Calculations on a top In atom (originally bonded to 5 O) carrying 2 tfac (the surface has 2 H on its O atoms; tfac = trifluoroacetylacetonate) on clean bixbyite In2O3(111) (simulation cell with a 1.78 nm² cross-section parallel to the surface) with r²SCAN+rVV10 (remark: a state may be metastable) yield an atomic charge of In from Bader analysis of 2.01 e, a sum of the Bader charges of the ligands of -1.55 e, an outward shift of the In atom of 0.44 angstrom, a bond length from the In atom to its nearest bonded surface atom of 2.08 angstrom and a residual coordination number of the In atom to the surface of 4.